DFT results

[r2SCAN+rVV10] PdGeSe (Pca2_1, #29): density = 7.72 g/cm³, energy above competing phases = -32 meV/atom, cohesive energy = 4.19 eV/atom